First-principles data

formula & space group & theory & plasma frequency [eV] & root-mean-square Fermi velocity [×10⁵ m/s] & λ × ρ$_{0}$ [×10⁻¹⁶ Ω m²] & min. plasma freq. [eV] & largest principal value of ω$_{p}$ [eV] & ρ × λ (best axis) [×10⁻¹⁶ Ω m²] \\
\hline
ScPd8Ag2 & C2/m & r²SCAN & 3.77 & 3.62 & 15.5 & 3.26 & 4.04 & 13.0 \\